Crystal & Symmetry & Method & Mean distance from the In site to its 2 nearest neighbours [Å] \\
\hline
monoclinic K$_{3}$RbIn$_{2}$Sb$_{2}$ & Pm & DFT-PBEsol & 2.924 \\